Simulation summary

monoclinic C3Nb2Zr2 in C2/m, no. 12; r2SCAN; θ_D from elastic constants 618.1 K
Ta2TiSi2C5 in P3m1, B substituting for C (next to 4 Si), 1 in 15; r2SCAN; energy of substitution 0.76 eV
cubic O6PtRa2Sc in Fm-3m, no. 225, neutral vacant Pt site, 40-atom cell; LDA; D(E) averaged from about 0.4 eV below to about 0.4 eV above E_F 0.699 states/eV per atom
cubic CoGeMn2 in F-43m, no. 216, Hf at the Co position, 1 in 8; r2SCAN (remark: doubtful); D(E) averaged from about 0.4 eV below to about 0.4 eV above E_F 0.444 states/eV per atom; spin polarisation near the Fermi level -15.65 %; net spin magnetic moment per cell 63.45 μ_B
orthorhombic Hg4SSe2Te in Pmm2, no. 25, Al at the Hg position (next to 2 Se and 2 Te), 1 in 16; r2SCAN; calculated HOMO-LUMO gap 0.000 eV
Ni4Al in C2/m, Si substituting for Al, 1 in 6; HSE06; D(E) averaged from about 0.4 eV below to about 0.4 eV above E_F 0.676 states/eV per atom
Ni2InSn in Pmm2, neutral In vacancy (next to 2 In, 6 Ni and 1 Sn), 24-atom cell; HSE06; D(E) averaged from about 0.4 eV below to about 0.4 eV above E_F 0.406 states/eV per atom
orthorhombic HgSTe3Zn3 in Amm2, no. 38, (010) slab, 12.7 Å film; HISS; calculated band gap 1.29 eV
tetragonal AgAlS4Zn2 in I-42m, no. 121, Ga at the Zn position, 1 in 8; r2SCAN; calculated widest gap in the density of states around E_F 1.823 eV; calculated HOMO-LUMO gap 0.000 eV
orthorhombic AgCu5Ni2 in Pmm2, no. 25, (110) slab, 10.4 Å film; r²SCAN+rVV10 (remark: doubtful: it includes the strain energy of another functional's geometry); surface energy per unit area 1.83 J m⁻²
rhombohedral ordered Cd0.8Zn0.2O in R3m, no. 160, (11-20) slab, 5.2 Å film; PBEsol; nearest-neighbor distance averaged over all atoms 2.034 Å; slab thickness d between the centres of the outermost atoms 3.624 Å; minimum distance between any two atoms 1.845 Å
hexagonal NiSn in P6_3/mmc, no. 194, (10-10) slab, 13.6 Å film; r2SCAN; workfunction 4.28 eV
K3InBr4 in I4/mmm, (100) surface, 13.1 Å film; HSE06; surface energy per unit area 0.09 J m⁻²
Au4Ag3Bi in Pmma, neutral Au-on-Ag antisite (site 1 of 3), 32-atom cell; HSE06 (remark: doubtful); D(E) averaged from about 0.4 eV below to about 0.4 eV above E_F 0.233 states/eV per atom
MgY5Sc4 in P4/mmm, (110) surface, 9.7 Å film; HISS; D(E) averaged from about 0.2 eV below to about 0.2 eV above E_F 1.437 states/eV per atom
orthorhombic Ge2Si in Cmc2_1, no. 36, (110) slab, 11.8 Å film, hydrogen-capped; LDA; calculated lowest direct bandgap 1.301 eV
tetragonal Co2NbRu4Ta in P4/mmm, no. 123, neutral Nb-on-Ta antisite, 32-atom cell, from the pure elements; PBEsol; energy of formation 0.22 eV
cubic FeHfIrTi in F-43m, no. 216, (110) slab, 8.8 Å film; PBEsol; total magnetic moment per atom 0.00 μB per atom
monoclinic CHf2N4SiZr6 in C2, no. 5; PET-MAD-S 1.6 (machine-learned potential); volume 15.2 A^3/atom
monoclinic As8GeSi3Zn4 in C2, no. 5; HSE06 (remark: doubtful: it includes the strain energy of another functional's geometry); enthalpy of formation -0.22 eV atom⁻¹
hexagonal Ca5Mg in P-62m, no. 189, neutral Ca-on-Mg antisite, 36-atom cell, Ca-rich; r²SCAN+D3(BJ)-ATM (remark: doubtful: it includes the strain energy of another functional's geometry); energy of formation 0.13 eV
TaNb2Si2 in P4/mbm, (100) surface, 10.0 Å film; optB88-vdW; calculated band gap 0.00 eV
Heusler Au2HfIn, Mg at the In position, 1 in 8; SCAN+rVV10 (remark: doubtful: it includes the strain energy of another functional's geometry); energy of substitution -1.31 eV
trigonal AsGa6N5 in P31m, no. 157; r2SCAN; conduction-band effective mass 0.15 m0
hexagonal Ta3Te4 in P6_3/m, no. 176, (0001) slab, 3.6 Å film; PBEsol; D(E) averaged from about 0.2 eV below to about 0.2 eV above E_F 0.517 states/eV per atom
tetragonal GeNi4Sb3Y2 in P-4m2, no. 115; r2SCAN; cell length a 4.271 Å; unit cell dimension c 10.00 Å
hexagonal Ga3Hf3NiRh2 in P-62m, no. 189, (10-10) slab, 18.4 Å film; PBEsol; D(E) averaged from about 0.2 eV below to about 0.2 eV above E_F 0.599 states/eV per atom
trigonal Ag3In9Ni2Pd in P3m1, no. 156, neutral vacant Ni site (next to 3 Ag and 8 In), 45-atom cell, from the pure elements; PBEsol; energy of formation 0.54 eV
monoclinic Mg4MnNi7 in P2/m, no. 10, far pair; HISS; D(E) averaged from about 0.4 eV below to about 0.4 eV above E_F 0.298 states/eV per atom; max. atomic spin moment m_s 4.027 μ_B
Pd6SiSb2 in P31m, As substituting for Sb, 1 in 12; HISS; D(E) averaged from about 0.4 eV below to about 0.4 eV above E_F 0.254 states/eV per atom
LiNbO3-type MgO3Ti, W at the Mg position, 1 in 8; HSE06; energy of substitution 5.12 eV
Ba2SrCl6 in P-62m, S substituting for Cl (12-fold site), 1 in 36; DD-RSH-CAM (remark: doubtful); calculated widest gap in the density of states around E_F 3.876 eV